Crystal  Space group  Method  Remark  Result
MgSn5N4  P-6m2  r²SCAN+rVV10  -  volume 16.0 Å³/atom
ScTiO3  #148  DFT-r2SCAN  the magnetic order is undecided  magnetic moment 0.20 μB/atom
MgFeGa  #129  DFT-r2SCAN  -  volume 16.0 Å³/atom
Ni2Pd3  I4/mmm  DFT-r2SCAN  -  magnetic moment 0.58 μB/atom
NaFe4N4  P1  r²SCAN+DMFT at 600 K with a fixed double counting, paramagnetic  -  paramagnet's gap by DMFT 0.0 eV; largest instantaneous local moment along one axis by DMFT 2.15 μB; paramagnet's largest lasting local moment along one axis by DMFT 0.99 μB
V8B  #63  DFT-r2SCAN  -  density 6.17 g/cm³; energy above competing phases 16 meV/atom; cohesive energy 5.05 eV/atom; states at Fermi level 1.19 per eV per atom
MoFeGe  Pnma  DFT-r2SCAN  -  largest atomic moment 2.69 μB; magnetisation 0.00 T; size of the spin polarisation at Fermi level 0.00 %; lead of parallel spins over the best other order -27 meV per magnetic atom
ZnAl2SiN4  Cmc21  DFT-r2SCAN  -  formation energy -1.30 eV/atom